- AlZnCuTi [F4̄3m]: GGA-PBEsol density of states within about 0.2 eV of the Fermi level 0.557 states/eV per atom, mean Fermi velocity 3.228 10⁵ m/s, shear modulus (Hill average) 50.37 GPa, Young's modulus (Hill average) 133.9 GPa, elastic constant C11 159.6 GPa, elastic constant C12 116.5 GPa
- ZnSc₂Zr₃ [P4/mmm]: r²SCAN+D3(BJ)-ATM density of states within about 0.2 eV of the Fermi level 1.151 states/eV per atom
- TaTi₂ZrGe₂ [P4mm]: HISS density of states within about 0.2 eV of the Fermi level 0.485 states/eV per atom
- hexagonal vanadium disilicide, (112̄0) biaxial strain, ε = +1%: GGA-PBEsol density of states within about 0.2 eV of the Fermi level 0.602 states/eV per atom, energy relative to the unstrained cell 3.730 meV/atom, mean in-plane stress, positive in tension 4.616 GPa
- Ru2SiGe3 [P3m1]: TPSS density of states within about 0.2 eV of the Fermi level 0.520 states/eV per atom
- Zn₂In [R3̄m]: r²SCAN density of states within about 0.2 eV of the Fermi level 0.343 states/eV per atom, mean Fermi velocity 11.97 10⁵ m/s, Drude plasma energy (mean over directions) 8.215 eV, Drude plasma energy (in the basal plane) 8.588 eV, Drude plasma energy (along c) 7.412 eV, resistivity times mean free path, ρλ (mean over directions) 9.481 10⁻¹⁶ Ω m²
- MoYRa₂O₆ [Fm3̄m], (001)-plane biaxial strain: +1.5%, cell clamped out of plane: GAM density of states within about 0.2 eV of the Fermi level 0.482 states/eV per atom, energy relative to the unstrained cell 5.618 meV/atom, mean in-plane stress, positive in tension 4.140 GPa
- Y2Pt3Cu [R-3m]: GGA-PBEsol density of states within about 0.2 eV of the Fermi level 0.517 states/eV per atom, shear modulus (Hill average) 74.78 GPa, Young's modulus (Hill average) 194.7 GPa, elastic constant C11 293.0 GPa, elastic constant C12 108.0 GPa, elastic constant C13 96.77 GPa